First-principles data

DFT (r2SCAN) run on ordered LiI₀.₅Br₀.₅ (P4mm) finished: ion-clamped dielectric constant = 3.07
DFT (r2SCAN) run on Cd₂CaSb₂ (P3̄m1) finished: ion-clamped dielectric constant = 13.34
DFT (r2SCAN) run on TiO2(B) (C2/m) finished: ion-clamped dielectric constant = 5.53, frequency of the lowest Γ-point optical mode = 126 cm⁻¹, maximum phonon frequency ω_max at Γ (with NAC) = 1032 cm⁻¹, average frequency of the IR-active modes = 296 cm⁻¹; vs experimental value: TiO2 (rutile, P42/mnm): electronic permittivity = 7
DFT (r2SCAN) run on HgSCNCl (Pnma) finished: ion-clamped dielectric constant = 3.91
DFT (r2SCAN) run on ThV₂O₉Se (Pbcm) finished: ion-clamped dielectric constant = 4.45, lowest optical phonon frequency = 43 cm⁻¹, maximum phonon frequency ω_max at Γ (with NAC) = 1036 cm⁻¹, largest principal value of Z*(V) = 5.99 e, maximum principal refractive index n_max = 2.16
DFT (r2SCAN) run on Pb₂CsClF₄ (R3̄m) finished: ion-clamped dielectric constant = 3.06
DFT (r2SCAN) run on AlRhO3 (P63/mmc) finished: ion-clamped dielectric constant = 5.81, frequency of the lowest Γ-point optical mode = 98 cm⁻¹, maximum phonon frequency ω_max at Γ (with NAC) = 774 cm⁻¹, average frequency of the IR-active modes = 504 cm⁻¹
DFT (r2SCAN) run on NbNa₃O₄ (R3m) finished: ion-clamped dielectric constant = 2.97, lowest optical phonon frequency = -70 cm⁻¹, maximum phonon frequency ω_max at Γ (with NAC) = 800 cm⁻¹
DFT (r2SCAN) run on K₂SeS₄ (C2/m) finished: ion-clamped dielectric constant = 6.35
DFT (r2SCAN) run on BiNaSe₂ (I4₁/amd) finished: ion-clamped dielectric constant = 19.99
DFT (r2SCAN) run on LiAsTe₂ (C2/c) finished: ion-clamped dielectric constant = 19.85
DFT (r2SCAN) run on alpha-LiNH2 (I-4) finished: ion-clamped dielectric constant = 2.60, frequency of the lowest Γ-point optical mode = 118 cm⁻¹, maximum phonon frequency ω_max at Γ (with NAC) = 3508 cm⁻¹, average frequency of the IR-active modes = 337 cm⁻¹